| formula | case | method | remark | result |
|---|---|---|---|---|
| H at the coincidence interface of Rh(111) with bcc Ta(110) | most stable site, one solute atom per 0.75 nm², matched at 6:5 surface cells, rotated by 19.5°, Ta strained by -0.4% and -2.4% | r2SCAN meta-GGA | an idealized interface, with no sites tried inside the Ta | solute-to-nearest-Rh distance for the H solute 1.81 Å; solute-to-nearest-Ta distance for the H solute 2.09 Å; QTAIM charge of the H solute -0.35 e; volume of the Voronoi polyhedron around the H solute 8.9 Å3 |
| H at the coincidence interface of Rh(111) with TiN(001) | most stable site, one solute atom per 1.00 nm², matched at 16:11 surface cells, rotated by 4.3°, TiN strained by 2.4% and -0.8% | r2SCAN meta-GGA | an idealized interface, with no sites tried inside the TiN | solute-to-nearest-Rh distance for the H solute 1.89 Å; QTAIM charge of the H solute -0.12 e; volume of the Voronoi polyhedron around the H solute 8.0 Å3 |
| interstitial hydrogen at the Σ3 (112)[1-10] symmetric tilt GB in RhAl (CsCl structure type) | ground-state solute position, one solute per 0.87 nm² of boundary | r2SCAN meta-GGA | - | solute-to-nearest-Rh distance for the H solute 1.69 Å; solute-to-nearest-Al distance for the H solute 2.18 Å; QTAIM charge of the H solute -0.38 e; volume of the Voronoi polyhedron around the H solute 8.3 Å3 |